Simulation summary

We ran ωB97X-D3(BJ) on the gas-phase reaction HfCl4 + SiH(NH2)3 → HfHCl3 + SiCl(NH2)3 (second reactant: a molecular model of a hydride on nitride; surface modeled: silicon nitride) (remark: the pair has a much lower bound form, so the molecule may stay on the site instead) and found that its reaction entropy at 298 K and 1 bar is 12.7 J/(mol K) and its zero-point contribution to the reaction enthalpy is -3.8 kJ/mol. We ran ωB97X-D3(BJ) on Rh(CH2CHCH2)3 + CH3OH → Rh(CH2CHCH2)2(CH3O) + CH3CHCH2 (gas-phase protonolysis) and found that its reaction entropy at 298 K and 1 bar is 28.5 J/(mol K) and its zero-point contribution to the reaction enthalpy is -5.1 kJ/mol. When the gas-phase reaction Hf(CH3)2Cp2 + cyclo[CH2SiH2CH2SiH2] → Hf(CH2SiH2CH2SiH2CH3)(CH3)Cp2 (second reactant: a molecular model of a carbosilane ring of two Si; surface modeled: a low-k organosilicate) is calculated with ωB97X-D3(BJ), the reaction entropy at 298 K and 1 bar is -170.0 J/(mol K) and the zero-point contribution to the reaction enthalpy is 8.8 kJ/mol. We ran ωB97X-D3(BJ) on the addition reaction MoO2I2 + HI → MoO(OH)I3 in the gas phase and found that its reaction entropy at 298 K and 1 bar is -138.4 J/(mol K) and its zero-point contribution to the reaction enthalpy is 14.7 kJ/mol. When the gas-phase ligand exchange Ru(C2H5)Cp(CO)2 + AlCl3 → Ru(C2H5)Cl(CO)2 + AlCpCl2 is calculated with ωB97X-D3(BJ), the reaction entropy at 298 K and 1 bar is 33.6 J/(mol K) and the zero-point contribution to the reaction enthalpy is -2.7 kJ/mol. When Rh(acac) + SiH4 → RhH(SiH3)(acac) (oxidative addition, gas phase) (acac: acetylacetonate) is calculated with ωB97X-D3(BJ) (remark: a ground state's spin is unsure; the bond is only partly broken in the product), the reaction entropy at 298 K and 1 bar is -164.5 J/(mol K) and the zero-point contribution to the reaction enthalpy is 9.8 kJ/mol. When the gas-phase reaction HfCpCl3 + Si(OH)(NH2)3 → Hf(OSi(NH2)3)Cl3 + CpH (second reactant: a molecular model of a silanol on nitride; surface modeled: silicon nitride) is calculated with ωB97X-D3(BJ) (remark: the new group bends back onto the metal, which a surface may not allow), the reaction entropy at 298 K and 1 bar is -17.5 J/(mol K) and the zero-point contribution to the reaction enthalpy is -0.5 kJ/mol. We ran ωB97X-D3(BJ) on the gas-phase reaction HCl + SiH(NH2)3 → H2 + SiCl(NH2)3 (second reactant: a molecular model of a hydride on nitride; surface modeled: silicon nitride) and found that its reaction entropy at 298 K and 1 bar is -25.1 J/(mol K) and its zero-point contribution to the reaction enthalpy is -8.5 kJ/mol. We ran ωB97X-D3(BJ) on the gas-phase reaction Mo(MeCp)(CO)(NO) + cyclo[NHSiH2NHSiH2] → MoH(cyclo[NSiH2NHSiH2])(MeCp)(CO)(NO) (second reactant: a molecular model of a silazane ring of two Si; surface modeled: silicon nitride) (remark: a structure keeps a stray imaginary mode) and found that its reaction entropy at 298 K and 1 bar is -179.7 J/(mol K) and its zero-point contribution to the reaction enthalpy is -2.2 kJ/mol. We ran ωB97X-D3(BJ) (ωB97X-V for some structures) on the gas-phase reaction MoOF4 + Si(OH)(NH2)3 → MoO(OSi(NH2)3)F3 + HF (second reactant: a molecular model of a silanol on nitride; surface modeled: silicon nitride) (remark: the new group bends back onto the metal, which a surface may not allow) and found that its reaction entropy at 298 K and 1 bar is -40.1 J/(mol K) and its zero-point contribution to the reaction enthalpy is -4.2 kJ/mol. We ran ωB97X-D3(BJ) on the gas-phase ligand exchange Cu(P(CH3)3)(acac) + AlH3 → CuH(P(CH3)3) + AlH2(acac) (acac: acetylacetonate) and found that its reaction entropy at 298 K and 1 bar is -9.1 J/(mol K) and its zero-point contribution to the reaction enthalpy is 7.8 kJ/mol. We ran ωB97X-D3(BJ) on the gas-phase oxidative addition Ir(C2H4)Cp + CH3CH2I → Ir(C2H4)(C2H5)CpI and found that its reaction entropy at 298 K and 1 bar is -193.4 J/(mol K) and its zero-point contribution to the reaction enthalpy is 12.3 kJ/mol. We ran ωB97X-D3(BJ) on the gas-phase abstraction Rh(Me-amd)(CO)2 + H → Rh(CH3NC(CH2)NCH3)(CO)2 + H2 (Me-amd: N,N'-dimethylacetamidinate) and found that its reaction entropy at 298 K and 1 bar is 8.3 J/(mol K) and its zero-point contribution to the reaction enthalpy is -9.3 kJ/mol. We ran ωB97X-D3(BJ) on the gas-phase formation of NiH(CH2CHCH2) and AlH2(CH2CHCH2) from Ni(CH2CHCH2)2 and AlH3 via ligand exchange and found that its reaction entropy at 298 K and 1 bar is 49.6 J/(mol K) and its zero-point contribution to the reaction enthalpy is 2.4 kJ/mol. We ran ωB97X-D3(BJ) on the gas-phase ligand-exchange reaction Co(CH2CHCH2)(CO)3 + SiH3N(CH3)2 → Co(N(CH3)2)(CO)3 + SiH3CH2CHCH2 (remark: a ground state's spin is unsure) and found that its reaction entropy at 298 K and 1 bar is 53.6 J/(mol K) and its zero-point contribution to the reaction enthalpy is -13.0 kJ/mol. We ran ωB97X-D3(BJ) on the gas-phase insertion TiCpCl3 + SiH2 → Ti(SiH2Cl)CpCl2 and found that its reaction entropy at 298 K and 1 bar is -169.1 J/(mol K) and its zero-point contribution to the reaction enthalpy is 16.4 kJ/mol. We ran ωB97X-D3(BJ) on the gas-phase formation of Ga(CH3)2Cl and BCl2CH3 from Ga(CH3)3 and BCl3 via ligand exchange and found that its reaction entropy at 298 K and 1 bar is 12.5 J/(mol K) and its zero-point contribution to the reaction enthalpy is 4.6 kJ/mol.